First-principles data

crystal, system, functional, remark, result
gaseous MoO(acac)2, name: bis(acetylacetonato)oxomolybdenum, PBE0-D3(BJ)//ωB97X-D3(BJ), not checked against measurements; a ground state's spin is unsure, adiabatic electron affinity 0.86 eV; anion vertical detachment energy 1.36 eV
gaseous Co(CO)(NO)(CNMe), name: carbonyl(methyl isocyanide)(nitrosyl)cobalt, PBE0-D3(BJ)//ωB97X-D3(BJ), not checked against measurements; the double hybrid and the other functionals disagree, adiabatic electron affinity 1.17 eV; anion vertical detachment energy 1.83 eV
gaseous TiCpBr, name: bromo(cyclopentadienyl)titanium, B2GP-PLYP-D3(BJ)//ωB97X-D3(BJ), not checked against measurements; a ground state's spin is unsure, adiabatic electron affinity 0.58 eV; anion vertical detachment energy 0.62 eV
gaseous Ru(NH2)2, name: diamidoruthenium, r2SCAN-D4//ωB97X-D3(BJ), not checked against measurements; a ground state's spin is unsure; a structure keeps a stray imaginary mode, adiabatic electron affinity 1.02 eV
gaseous Al(Me-amd), "name: (N,N'-dimethylacetamidinato)aluminium", CCSD(T)//ωB97X-D3(BJ), not checked against measurements; the ion is at best metastable; a dipole-bound anion wouldn't show in this basis, adiabatic electron affinity -0.31 eV
gaseous TeOF, name: fluorooxotellurium, CCSD(T)//ωB97X-D3(BJ), -, adiabatic electron affinity 1.98 eV
gaseous MnCl(CO)5, name: pentacarbonylchloromanganese, B2GP-PLYP-D3(BJ)//ωB97X-D3(BJ), not checked against measurements; spin-contaminated, adiabatic electron affinity 1.41 eV; anion vertical detachment energy 2.22 eV
gaseous AlMe3, name: trimethylaluminium (TMA), B2GP-PLYP-D3(BJ)//ωB97X-D3(BJ), not checked against measurements; the ion is at best metastable, adiabatic electron affinity -0.12 eV; anion vertical detachment energy 0.58 eV
gaseous Cu(CO), name: carbonylcopper, PBE0-D3(BJ)//ωB97X-D3(BJ), not checked against measurements; a ground state's spin is unsure, adiabatic electron affinity (the anion is in loosely held pieces) 0.65 eV; anion vertical detachment energy (the anion is in loosely held pieces) 1.16 eV
gaseous Rh(MeCp)(C2H4)2, name: bis(ethylene)(methylcyclopentadienyl)rhodium, ωB97M-V//ωB97X-D3(BJ), not checked against measurements; the ion is at best metastable, adiabatic electron affinity -0.16 eV; anion vertical detachment energy 0.51 eV
gaseous BH3(thf), name: trihydrido(tetrahydrofuran)boron, PBE0-D3(BJ)//ωB97X-D3(BJ), not checked against measurements; the ion is at best metastable; a dipole-bound anion wouldn't show in this basis, adiabatic electron affinity (the anion is in loosely held pieces) -0.40 eV
gaseous Zn(SiCl3), name: (trichlorosilyl)zinc, ωB97M-V//ωB97X-D3(BJ), not checked against measurements, adiabatic electron affinity 2.45 eV
gaseous IrCp(py), name: (cyclopentadienyl)(pyridine)iridium, B2GP-PLYP-D3(BJ)//ωB97X-D3(BJ), not checked against measurements; the ion is at best metastable; a dipole-bound anion wouldn't show in this basis, adiabatic electron affinity (the anion is rearranged) -0.01 eV
gaseous CoS, name: cobalt monosulfide, CCSD(T)//ωB97X-D3(BJ), not checked against measurements; a ground state's spin is unsure, adiabatic electron affinity 1.65 eV; anion vertical detachment energy 1.76 eV
gaseous AlH2(NHtBu), name: (tert-butylamido)dihydridoaluminium, ωB97M-V//ωB97X-D3(BJ), not checked against measurements; the ion is at best metastable, adiabatic electron affinity -0.21 eV; anion vertical detachment energy 0.50 eV
gaseous GeCl(OtBu), name: (tert-butoxo)chlorogermanium, ωB97M-V//ωB97X-D3(BJ), not checked against measurements, adiabatic electron affinity 0.80 eV